Computed values

[HSE06 on r²SCAN geometries] Si in Fd-3m, Al interstitial at the perfect screw dislocation, Burgers vector 1/2⟨110⟩, line along ⟨110⟩, core structure: glide set, reconstructed with a double period, one defect per 15.4 Å of line (remark: the same calculation in r2SCAN missed its lab check): dislocation binding energy for a Fermi level 0.22 eV above the valence band maximum, positive if attractive = 1.25 eV, dislocation binding energy for a Fermi level 0.95 eV above the valence band maximum, positive if attractive = 1.99 eV
[r²SCAN] SiC in F-43m, S on C's site at the perfect screw dislocation, Burgers vector 1/2⟨110⟩, line along ⟨110⟩, core structure: glide set, reconstructed with a double period, one defect per 12.3 Å of line (remark: this method missed its lab check in Si): binding energy to the dislocation in charge state +2 (positive = attractive) = 0.85 eV